Task: estimate the OFR2 result for Zr replacing Y (ZrY) in FeYSi (P4/nmm) (site fraction 1/8) (remark: doubtful: it includes the strain energy of another functional's geometry).
Answer: substitution energy -0.1 eV

Task: estimate the BEEF-vdW result for ZnAu11Ba (C2/m).
Answer: near-Fermi-level density of states (DOS, window half-width ≈ 0.4 eV) 0.279 states/eV per atom

Q: What does GGA-PBEsol give for Cd replacing Au (CdAu) in AuNi4Tm (F-43m) (site fraction 1/4) (remark: doubtful: the cells may be in different spin or electronic states, so their differences needn't come from the stated change)?
A: The substitution energy is -0.1 eV.

Task: estimate the r²SCAN result for Al4Fe8U (I4/mmm) (remark: doubtful).
Answer: near-Fermi-level density of states (DOS, window half-width ≈ 0.4 eV) 0.726 states/eV per atom, spin polarisation of the electronic states near the Fermi level -43.56 % and largest local magnetic moment (spin contribution) 2.739 μB

Q: What does HSE give for a neutral As-on-P antisite defect (AsP) (site 6 of 6) in Al6GaP6As (R3m) (42-atom supercell, referenced to the pure elements) (remark: doubtful: it includes the strain energy of another functional's geometry)?
A: The formation energy E_f is 0.2 eV.

Q: What does PET-OMat-S (machine-learned potential) give for Al3Cu4W (P4/mmm) (remark: doubtful: it relaxed to a cell whose proportions differ from the given one's by over 8%)?
A: The ΔEf is -0.1 eV/atom.

Q: What does BEEF-vdW give for Cu replacing Pd (CuPd) (site 3 of 3) in Pd3Co4Fe3 (P3m1) (dopant: Cu, 16.7%)?
A: The near-Fermi-level density of states (DOS, window half-width ≈ 0.4 eV) is 1.051 states/eV per atom, the spin polarisation of the electronic states near the Fermi level is -67.19 %, the total spin magnetic moment of the cell is 31.51 μB and the largest local magnetic moment (spin contribution) is 2.732 μB.

Task: estimate the optPBE-vdW result for CuRb2F5 (P4/mmm).
Answer: largest local magnetic moment (spin contribution) 0.898 μB